DFT results

trigonal Hf2PbN3 in P-3m1 / r2SCAN+rVV10 / total magnetic moment per atom 0.00 μB per atom
trigonal GaBr in P-3m1 / r2SCAN+rVV10 / total magnetic moment per atom 0.00 μB per atom
cubic ZnPtPdLi in F-43m / r2SCAN meta-GGA / total magnetic moment per atom 0.00 μB per atom
tetragonal PaNaN2 in I41/amd / r2SCAN meta-GGA / total magnetic moment per atom 0.00 μB per atom
BiSbS2I2 in Pmn21 / r2SCAN+rVV10 / total magnetic moment per atom 0.00 μB per atom
zavaritskite (BiOF) in P4/nmm / r2SCAN meta-GGA / total magnetic moment per atom 0.00 μB per atom
V6GaSi in Pm-3 / r2SCAN meta-GGA / total magnetic moment per atom 0.29 μB per atom
rhombohedral BePd7 in R3 / r2SCAN meta-GGA / total magnetic moment per atom 0.00 μB per atom
monoclinic Cr2Li9F15 in Cm / PBE0 / total magnetic moment per atom 0.23 μB per atom
orthorhombic ZrPI in Pmmn / r2SCAN+D4 / total magnetic moment per atom 0.00 μB per atom
tetragonal Ni2LaB2N in I4/mmm / r2SCAN meta-GGA / total magnetic moment per atom 0.00 μB per atom
trigonal Mo2InCsO8 in P-3 / r2SCAN meta-GGA / total magnetic moment per atom 0.00 μB per atom